Computed values

formula & space group & system & method & remark & result \\
\hline
gaseous H2SO4⁻ & - & doublet, in loosely held pieces, anion of: sulfuric acid & ωB97X-D3(BJ) & - & zero-point energy correction 0.984 eV; lowest harmonic vibrational frequency 36 cm-1; maximum harmonic vibrational wavenumber 3786 cm-1 \\
reaction 3/2 [RhCl3]2(g) + 7 SiH4(g) → Rh3Si4(s) + 3 SiHCl3(g) + 25/2 H2(g) & - & - & ωB97M(2) with measured sublimation enthalpies and rev-vdW-DF2's formation energy of the solid & the same calculation in ωB97M-V missed its lab check & reaction enthalpy ΔH at T = 298 K -19.59 eV \\
amorphous In-Ga-Zn oxide (In:Ga:Zn = 10:1:1) & - & O atom (bonded to 3 In and 1 Zn; 3.10 Å from the defect) at an O vacancy holding one H (charge -1; as H on metal; the missing O was bonded to 3 In; nearest metals Ga at 1.6 Å, In at 2.1 Å, In at 2.1 Å, In at 2.2 Å and In at 3.9 Å) & r2SCAN meta-GGA & such values missed their lab check; a learned potential made the glass; it may ionize in a larger cell; metals trap two of the electrons, and in HSE06 such forms are almost never as stable as charge +1 & ¹⁷O NMR quadrupolar coupling parameter C_Q 2.37 MHz; electric-field-gradient (EFG) asymmetry η 0.78 \\
diamond cubic Si & Fd-3m & Zn on Si's site next to interstitial Ni, net spin 2 μB at charge 0 and 1 μB at charge -1 & HISS & the spin is unsure; this method missed its lab check & (0/−) acceptor level above the valence band 0.69 eV; (0/−) acceptor level below the conduction band 0.73 eV \\
wurtzite GaN & - & Cl substituting for N, in its lowest form at each charge & DD-r2SCAN & not checked against measurements & lowest principal elastic dipole moment at charge +2 and E$_{F}$ = E$_{v}$ (positive sign: defect expands the lattice) 14.5 eV; intermediate principal value of the elastic dipole tensor (positive = expansive) for charge state +2, Fermi level at the VBM 20.7 eV; most positive principal value of the elastic dipole tensor for charge state +2, Fermi level pinned at the VBM (positive for an expansive defect) 20.7 eV \\
alpha-quartz SiO$_{2}$ & - & Zr substituting for Si, charge -1, spin 1/2, about C2 symmetry, nucleus: O with 2 Si at 1.60 to 1.63 Å, 3.56 Å from the atom with the most spin, mean of 2 alike & r2SCAN on HSE06 geometries & a lower, rearranged state exists; in a test radical the isotropic part was over 25% off the all-electron value & ¹⁷O hyperfine coupling (A$_{xx}$ + A$_{yy}$ + A$_{zz}$)/3 -21.5 MHz; ¹⁷O axial hyperfine parameter b with A∥ = a + 2b -0.96 MHz \\
hydrogen interstitial defect in a-In-Zn-O, In/Zn = 1/5 & - & mean over 16 sites with 3 Zn around the hydroxyl's O & HSE06 hybrid DFT & a learned potential made the glass; not checked against measurements & E$_{a}$,min (single proton hop to another O, q = +1) 0.61 eV \\
a-Al$_{2}$O$_{3}$ with a surface OH coverage of 7.2 per nm² & - & reaction O-H* + Mo(PhEt)2 → O-Mo(PhEt)(PhEt·H)* (Mo(PhEt)2 = bis(ethylbenzene)molybdenum) at a full inhibitor layer of aniline (bound by aniline + OH* → C6H6N* + H2O; 4.5 per nm²), 1.11 nm² cell, gas at 10 Pa & transition-state theory on HSE06-D3(BJ)//r2SCAN+rVV10 & not checked against measurements; a structure isn't fully relaxed; a surface atom is drawn up, over an unknown barrier; crowded by its periodic images; from a constrained structure, not a true saddle; one patch of a glass that a learned potential made; the slab has a lower form; with estimated vibrations & log10 of the first-order rate constant for reaction of the adsorbed species, in s⁻¹, at 250 °C -81.7 \\
short-circuited Pt(111)/wurtzite Al$_{0.67}$Sc$_{0.33}$N(0001)/Pt(111) capacitor & - & 8 cation planes thick, ordered alloy with zigzag chains of the rarer cation, fcc Pt strained to fit the film, abrupt single-domain model, with 2/3 N added for each outermost cation at its top interface, at the bottom electrode & TASK on r2SCAN+rVV10 geometries & the same calculation in r2SCAN+rVV10 missed its lab check; an electrode reconstructed; includes any change in the interface's bonding & electron barrier with polarization pointing away from the electrode minus that with it pointing toward the electrode -0.34 eV \\
AuCd-type MoPt & - & r2SCAN structure, axes b < a < c & HSE06 + Boltzmann transport with a constant mean free path & not checked against measurements & transverse ordinary magnetoresistance Δρ/ρ$_{0}$ (three-axis mean, B × mean free path = 100 T·nm) 0.71 %; transverse ordinary magnetoresistance Δρ/ρ$_{0}$ (three-axis mean, B × mean free path = 1000 T·nm) 22 %; orbital LMR at B × MFP = 100 T nm (mean of three axes) 0.25 %; orbital LMR at B × MFP = 1000 T nm (mean of three axes) 5.8 % \\
amorphous Ga-Zn oxide (Ga:Zn = 1:5) & - & Zn atom (with a share of the trapped electrons; neighbours O at 1.95, 1.97 and 2.16 Å; nearest metal Zn at 2.55 Å; 1.59 Å from the defect) at an O vacancy (charge 0; the missing O was bonded to 4 Zn; nearest metals Zn at 1.6 Å, Zn at 1.7 Å, Zn at 1.7 Å, Zn at 1.9 Å and Zn at 3.7 Å) & LAK ΔSCF on r2SCAN geometries & not checked against measurements; a learned potential made the glass & zinc 2p core-level binding energy minus its mean value in the film without defects 0.30 eV \\
gaseous bis(1-dimethylamino-2-methyl-2-propoxo)germanium (Ge(dmamp)2) & - & C atom (bonded to 3 H and C; the lower in binding energy of 2 such; one of 2 alike), isolated molecule & r2SCAN ΔSCF on r2SCAN+rVV10 geometries & - & C 1s binding energy (referenced to the vacuum level, calibrated to one measured line) 289.67 eV; C 1s chemical shift referenced to the carbon atom bonded to 4 H in the free CH$_{4}$ molecule -1.17 eV; ΔBE_initial(C 1s) vs. C bonded to 4 H in CH$_{4}$(g) -0.16 eV; final-state effect on the C 1s core-electron binding energy shift from C bonded to 4 H in gaseous CH$_{4}$ -1.01 eV \\
α-AlF$_{3}$(01$\bar{1}$2) with one extra AlF$_{3}$ formula unit & - & reaction Al* + 3 F* + 3 HI(g) → AlI3(g) + 3 HF(g) at the added Al atom (originally bonded to 5 F), 1.92 nm² cell & r2SCAN+rVV10 & this method missed its lab check on which materials etch & overall reaction energy, normalised to the number of atoms removed 4.47 eV \\
ZnO & P6$_{3}$mc & I$_{2}$ stacking fault on (0001), under 3% compressive strain along the plane's normal, counting the work against that constant stress, repeated every 51 Å & TASK on r2SCAN geometries & not checked against measurements & calculated bandgap narrowing 0.122 eV; ΔE$_{VBM}$ (E$_{VBM}$ minus that of the perfect crystal) 0.068 eV; conduction-band-edge shift with respect to the defect-free crystal, ΔE$_{CBM}$ -0.054 eV \\
a single Cu adatom at an A step (with a square microfacet) of fcc Co(111) & - & - & transition-state theory on RPBE & the same calculation in r2SCAN+rVV10 missed its lab check on barriers & single-path rate of adatom descent at the step via the hopping mechanism at 25 °C 13000 s⁻¹; single-path rate of adatom descent at the step via the hopping mechanism at 100 °C 560000 s⁻¹; single-path rate of adatom descent at the step via the hopping mechanism at 250 °C 4e+07 s⁻¹; single-path rate of adatom descent at the step via the hopping mechanism at 400 °C 4.2e+08 s⁻¹ \\
the reaction Ru(CH2CHCH2)(CH2CCH2)* → Ru(CH2CHCH2)* + CH2CCH2* on Ru(0001) & - & - & r2SCAN+rVV10//rev-vdW-DF2 & the same calculation in rev-vdW-DF2 missed its lab check & activation energy from the adsorbed reactant 0.57 eV \\
alpha-Si3N4 & P31c & interstitial Ar & r2SCAN meta-GGA & may be far off, from a poor partition & Bader charge of the Ar atom in charge state 0 -0.07 e; Bader charge of the Ar atom in charge state -2 -0.08 e \\
the second transition state in the aqueous cleavage of the Ge-S bond of Ge(OH)3-SGeH3 (a cluster model of sulfur-passivated germanium) by H2O2 (keeping its O-O bond) & - & 3 further explicit waters, etchant at 1 mol/L, associative path; at this point: H transfer & B3LYP-D4/C-PCM & - & distance between the central Ge and the leaving S 2.454 Å; magnitude of the imaginary vibrational frequency 331 cm-1 \\
gas-phase dissociative ionization e⁻ + WF5(NEt2) → WF5⁺ + NEt2 + 2 e⁻ & - & - & ωB97M-V//ωB97X-D3(BJ) & not checked against measurements & reaction threshold energy from thermochemistry at 0 K 12.15 eV \\
gas-phase reaction between MoF$_{6}$ and atomic H yielding MoF$_{5}$ and HF by abstraction & - & - & PBE0-D3(BJ)//ωB97X-D3(BJ) & the same calculation in ωB97M-V missed its lab check on activation energies & Δ‡H at 298 K (doublet PES, referenced to separated reactants) 21.0 kJ/mol \\
4H-SiC & - & pair made of a C-on-Si antisite defect and a Si-on-C antisite defect, 4H polytype, charge 0, Cs symmetry, local vibrational mode: the 3rd highest of 4, in a phonon gap & HSE06 at r2SCAN's lattice & its lab check passed, but had no case like this & harmonic wavenumber 730 cm-1 \\
InGaZnO$_{4}$ in the amorphous phase & - & Ga atom (bonded to 4 O; 3.43 Å from the defect) at an O vacancy (charge 0; the missing O was bonded to 1 In, 1 Ga and 2 Zn; nearest metals Ga at 1.7 Å, Zn at 1.8 Å, Zn at 2.3 Å, In at 2.4 Å and Zn at 3.2 Å) & r2SCAN meta-GGA & such values missed their lab check; a learned potential made the glass & C_Q(⁷¹Ga) 7.3 MHz; electric-field-gradient (EFG) asymmetry η 0.42 \\
NiSi & Pnma & Cl on Si's site & DFT (PBEsol) & not checked against measurements & formation energy above that of the most favorable Cl site, at the Ni-rich extreme where the formation energy of a native defect falls to zero 0.00 eV; formation energy above that of the most favorable Cl site, at the Si-rich extreme where the formation energy of a native defect falls to zero 0.50 eV; relative formation energy of Cl (most stable site = 0) at chemical potentials midway between the two limits 0.00 eV \\
the reaction Al(C2H5)2(Cp)* → Al(C2H5)2* + (Cp)* on Al/Rh-terminated RhAl(110) & - & - & RPBE//rev-vdW-DF2 & this method puts whole depositions too far uphill & reaction energy E$_{rxn}$, non-interacting separate adsorbates -0.19 eV \\
an O vacancy with added N near the interface of orthorhombic Hf0.5Zr0.5O2(100) on amorphous SiO2 & - & 0.7 Å into the orthorhombic Hf0.5Zr0.5O2 from interface 1 & r2SCAN meta-GGA & one site in one model; includes a wider rearrangement of the stack; the same calculation in HSE06 missed its lab check & (+3/+1) charge transition level above the VBM of orthorhombic Hf$_{0.5}$Zr$_{0.5}$O$_{2}$ 1.59 eV; (+1/-1) charge transition level above the VBM of orthorhombic Hf$_{0.5}$Zr$_{0.5}$O$_{2}$ 2.02 eV \\
wurtzite AlN with Sc on 25% of the cation sites & - & (0001) film at +1% biaxial strain, one quasi-random Al36Sc12N48 cell & r2SCAN+rVV10 & - & volume per cation 22.64 Å3; lattice parameter ratio c/a 1.520; ⟨u⟩ 0.3960; (σ$_{xx}$ + σ$_{yy}$)/2 with z along the plane normal, tensile positive 3.3 GPa \\
gas-phase reaction SnCl3(OCH2CF3) → SnCl3 + OCH2CF3 & - & - & PBE0-D3(BJ) & not checked against measurements & ΔH$_{diss}$(298 K) of the bond 284.6 kJ/mol; ΔS(298 K, 1 bar) for the reaction 190 J/(mol K) \\
Al & Fm$\bar{3}$m & substitutional P on the Al site at the 1/2⟨110⟩ 60° dislocation, Burgers vector 1/2⟨110⟩, line along ⟨110⟩, glide plane (111), one defect per 8.5 Å of line & DFT (PBEsol) & - & nearest-neighbor distance of P in the bulk 2.74 Å; net charge on the phosphorus atom from Löwdin population analysis, in the bulk -0.02 e \\
wurtzite GaN with Mg on 16.7% of the cation sites and Ge on 16.7% of the cation sites & - & stress-free, one quasi-random Ga32Mg8Ge8N48 cell & r2SCAN meta-GGA & not checked against measurements & electromechanical coupling factor kt² 2.0 % \\
Nb & Im$\bar{3}$m & self-supporting film (orientation (111), thickness 1.15 nm), 12 atomic layers, 300 K, current along [1-21] & PBEsol + non-self-consistent spin-orbit coupling on rescaled r2SCAN geometries & not checked against measurements; functionals differ widely on its moments & width-normalized ballistic conductance 8.04 G₀/nm; area-specific ballistic conductance G$_{bal}$/A 0.548 ×10¹⁵ S/m²; ballistic conductance per unit area relative to bulk 0.285; (σ/τ)/(σ/τ)_bulk at equal constant τ 0.109 \\
0.5 ML O(3-fold hollow)/Mo(110)-(2×1) & - & C atom (in C2H5; bonded to 2 H and C, and to 2 Mo of the surface) of reacted ZnEt2 (split into C2H5Zn (on Mo) and C2H5 (on Mo)), coverage 0.89 per nm² & r2SCAN+rVV10 & other products may be lower & r(C-H) 1.10 Å; internuclear distance of the carbon-carbon bond 1.53 Å; length of the shortest bond from carbon to surface molybdenum 2.26 Å; longest C–Mo bond length to the surface 2.48 Å; vertical offset Δz from the highest non-H atom of the pre-adsorption surface 0.9 Å \\
gaseous (tert-butyl)tris(dimethylamido)tin (Sn(tBu)(NMe2)3) & - & C atom (bonded to 3 H and C; one of 3 alike), isolated molecule & PBEsol ΔSCF on r2SCAN+rVV10 geometries & - & C 1s binding energy (referenced to the vacuum level, calibrated to one measured line) 290.33 eV; C 1s chemical shift referenced to the carbon atom bonded to 4 H in the free CH$_{4}$ molecule -0.51 eV \\